Calculated properties

The (110) surface of AlRhCo2 [Pmmm] (4.2 Å film) was studied in PET-OMat-S (machine-learned potential), where its surface energy γ equals 1.55 J/m².

S at the N position (site 6 of 8) in CrN4NbW2 [P3m1] (12.5% S) was studied in DFT (LDA), where its N(E) within ~0.4 eV of EF equals 0.519 states/eV per atom.

Within DFT-PBEsol, ordered PbTe0.75Se0.25 [Pm-3m] is found to have a cell volume per atom of 32.0 A^3/atom.

Within PBE+D3(BJ), Lu at the Zr position in HfSe6TiZr [P3m1] (1 in 4) is found to have a N(E) within ~0.4 eV of EF of 0.241 states/eV per atom.

Ge3Hf3N8 [C2] was studied in LAK, where its hole effective mass (harmonic mean over directions) equals 1.018 m₀.

Within DFT-PBE, a neutral vacancy on the As sublattice in cristobalite-type boron arsenate [I-4] (30-atom cell) is found to have a total magnetization of the cell of 1 μB and a largest atomic spin magnetic moment of 0.144 μB.

N2TaZr [C2/m] was studied in PET-MAD-S 1.6 (machine-learned potential), where its bulk modulus K equals 236 GPa.

N at the C position (site 4 of 6) in C2SiTa [P3m1] (1 in 18) was studied in PET-OMAD-S (machine-learned potential), where its ΔE_sub equals -1.36 eV.

A film with its surfaces parallel to the (11-20) planes of ordered Cd0.5Zn0.5S (about 8 Å thick (on the ordered crystal's own axes), with O for the outermost S) was studied in DFT-PBEsol, where its ionization energy equals 5.91 eV.

Within DFT-PBE, O4TiV(010) surface [Cmmm] (9.9 Å film) is found to have an average nearest-neighbor distance ⟨dNN⟩ of 1.892 Å, a slab thickness between the outermost nuclei of 8.954 Å and a min. internuclear distance of 1.796 Å.

Within DFT-PBE, HfO6SnSr2(100) surface [I4/m] (11.5 Å film) is found to have an average nearest-neighbor distance ⟨dNN⟩ of 2.136 Å, a slab thickness between the outermost nuclei of 10.80 Å and a min. internuclear distance of 1.937 Å.

Within SevenNet-l3i5 (machine-learned potential), AlBGaInN4 [Pm] (remark: doubtful: the cell and its end members may not have kept one structure) is found to have a mixing energy relative to InGaAl2N4 and InGaB2N4 in the Pm structure of 10.64 meV per atom.